Formula  Symmetry  Case  Method  Remark  Result
Cd2Be3Se4S  P1  (010) surface  r2SCAN+rVV10  -  surface energy σ 0.56 J/m2
orthorhombic Be2PoTe  Pna21  -  DD-r2SCANH with spin-orbit coupling  -  calculated band gap E_g 2.35 eV
hexagonal W2Co3Si  P63/mmc  (11-20) slab  r²SCAN  -  surface energy σ 2.86 J/m2
cubic Mg3CoO4  Pm-3m  -  r2SCAN+U  -  V/N 9.4 Å³/atom
orthorhombic Mg2Zr6N9  Cmc21  point defect He_i  r²SCAN  -  binding energy of a single interstitial He atom -2.42 eV; ΔV on adding one He atom 9.1 Å^3; total magnetic moment of the cell with one extra He atom relative to the pristine cell 0.00 μ_B
trigonal KNa11Rh6F36  P3  -  r²SCAN  -  V/N 13.0 Å³/atom
La3Th2Ti2N8  C2/m  -  r²SCAN  -  calculated band gap E_g 0.00 eV
orthorhombic Cs2C2O4  Pbam  (011) slab  r²SCAN  -  surface energy σ 0.19 J/m2
trigonal SnTaS4  P3m1  (0001) slab  r²SCAN  -  surface energy σ 0.03 J/m2
orthorhombic Hf10Ge4Si8SbTe  Pmm2  -  r²SCAN  -  G 83 GPa; Young modulus 205 GPa
orthorhombic LiIr3O6  Pnnm  -  r²SCAN  -  V/N 10.1 Å³/atom
triclinic Bi8O13  P1  -  r²SCAN  -  calculated band gap E_g 1.76 eV
hexagonal Pd2HfGa  P63/mmc  -  PBEsol  -  E_f -0.77 eV atom⁻¹
monoclinic Ni3Pt8Cu  C2/m  -  r²SCAN  -  E_f -0.12 eV atom⁻¹
monoclinic Sr3Al2As4  C2/c  -  r²SCAN  -  E_f -1.17 eV atom⁻¹
Sc2Sn3Br12  P21/m  In on Sn's site  the study of a defect (r2SCAN+rVV10, against HSE06's band edges)  -  impurity formation energy for a Fermi level at the center of the band gap 0.38 eV
zinc-blende ZnO  -  -  DD-r2SCANH with spin-orbit coupling  -  minimum direct energy gap less the fundamental gap with the dielectric-dependent hybrid DD-r²SCANH 0.00 eV
NdCuBi2  P4/nmm  (102) surface  r2SCAN+rVV10  -  work function 3.92 eV
Na2CaMn2GeV2O12  I41/acd  -  r²SCAN  -  G 59 GPa; Young modulus 148 GPa
trigonal Zn2GaSbN4  P-3m1  -  DD-r2SCANH with spin-orbit coupling  -  calculated band gap E_g 1.23 eV
orthorhombic MoIrB  Pnma  (210) slab  r²SCAN  -  surface energy σ 2.30 J/m2
rhombohedral BaPtAl  R-3m  -  r2SCAN+rVV10  the magnetic order is undecided  magnetization M 0.07 μB/atom
monoclinic V2W2O11  C2/m  -  r2SCAN+rVV10  -  crystallographic density D_x 5.49 g/cm^3; energy relative to competing phases 27 meV/atom; cohesive energy 6.25 eV atom⁻¹
sulvanite Cu3NbS4  -  (100) slab, different surface termination  r²SCAN  may be polar  surface energy σ 0.70 J/m2